Calculated properties

When 2H-MoS2 (P63/mmc) substitutionally doped with antimony to 7.7×10²⁰ cm⁻³ (2.08% of the sulfur sites) (bulk layered material, ordered neutral dopants, lattice constants fixed at pristine r2SCAN+rVV10 values, SOC neglected) is calculated with TASK on r2SCAN+rVV10 geometries (remark: not checked against measurements), the shift of the valence band edge on doping (aligned at the host's cores) is 0.087 eV, the spectral weight kept by the valence band edge is 96 %, the share of the valence band edge on Sb is 2.5 %, the shift of the conduction band edge on doping (aligned at the host's cores) is -0.005 eV, the spectral weight kept by the conduction band edge is 94 % and the share of the conduction band edge on Sb is 0.5 %.

We ran ωB97M-V/SMD//B3LYP-D4 on aqueous-phase rupture of the Si-H bond of the Si model Si(SiH3)(OH)2-H by HF2⁻ accompanied by NH4⁺ (3 additional explicit water molecules, 1 M preassociated etchant, associative pathway) (remark: this method missed its lab check) and found that its Gibbs energy barrier at 25 °C (largest rise from the reactants or any minimum reached first) is 65.5 kJ/mol and its log10 of the Eyring rate per bond in s⁻¹ (25 °C, 1 mol/L of preassociated etchant) is 1.3.

We ran r2SCAN meta-GGA on the (0001) facet of BeO (P63mc) (wurtzite, 21.9 Å thick slab, stepped cleavage in a 5.39 × 5.39 Å surface cell with a 60° cell angle, O atom 0.54 Å beneath the topmost atom of one of the two surfaces) (remark: may depend on the slab's thickness) and found that its Bader charge is -1.74 e and its shortest O-Be distance is 1.561 Å.

When the F-decorated V_S near the interface between amorphous Al2O3 and monolayer MoS2 (1.5 Å inside the MoS2 monolayer, measured from interface 1) is calculated with HSE06+D3(BJ) (remark: one site in one model; not checked against measurements), the passivation reaction energy (negative if exothermic) exchanging atoms with F2 molecules (Fermi level at mid-gap of monolayer MoS2) is -3.70 eV and the passivation reaction energy (negative if exothermic) from HF, releasing 1/2 H2 (Fermi level at mid-gap of monolayer MoS2) is -0.79 eV.